{"formula": "Be-substituted InSb (F-43m, 1.56% Be occupancy on the In site, 2.3×10²⁰ cm⁻³)", "case": "periodic array of neutral dopants, at the undoped r2SCAN+rVV10 lattice, no spin-orbit coupling", "xc": "LAK on r²SCAN geometries", "remark": "the same calculation in HSE06 missed its lab check", "optical band gap widening of the undoped host with the same number of holes in the rigid-band model [eV]": 0.270, "rigid-band optical mass of the undoped host at the same hole density [mₑ]": 0.371, "ħω_p (unscreened, undoped host in the RBA, equal hole density) [eV]": 0.916}